Calculated properties

MACE-MPA-0 (machine-learned potential) predicts that TiSn2Se6 [P-31m] (remark: doubtful: it includes the strain energy of another functional's geometry) has an energy of formation of -0.6 eV/atom.

PBEsol gives YNa2KBr5Cl [P1] an energy of formation of -1.9 eV/atom.

HSE06 gives Co4RhTi5 [P4/mmm] (remark: doubtful: it includes the strain energy of another functional's geometry) an energy of formation of -0.6 eV/atom.

HSE06+D3(BJ) gives CrTa2S6 [C2/m] (remark: doubtful: it includes the strain energy of another functional's geometry) an energy of formation of -1.2 eV/atom.

LDA predicts that Cd4SeTe2S [Pm] has an energy of formation of -0.4 eV/atom.

PBEsol gives Zn2CdMg3Te6 [Cm] an energy of formation of -0.6 eV/atom.

optB88-vdW predicts that InPt2Ba [P6_3/mmc] (remark: doubtful: it includes the strain energy of another functional's geometry) has an energy of formation of -0.7 eV/atom.

PBEsol gives Ge7Si5C2 [R3m] an energy of formation of 0.4 eV/atom.